monoclinic TiCo$_2$NiSi$_2$ (P2$_1$/m), neutral C interstitial, supercell size: 24 atoms by DFT (PBEsol) => density of electronic states g(E) within roughly 0.4 eV on either side of the Fermi level 0.611 states/eV per atom